Si dangling bond (backed by three O) with added H near the interface of SiO2 on Si0.75Ge0.25(001) strained to Si, 3.6 Å into the a-SiO2 from interface 2; HSE06 hybrid DFT (remark: one site in one model; shallow levels aren't counted; a lower structure may be missing); stable charge state for E_F from E_V to E_C in Si0.75Ge0.25: 0.00 e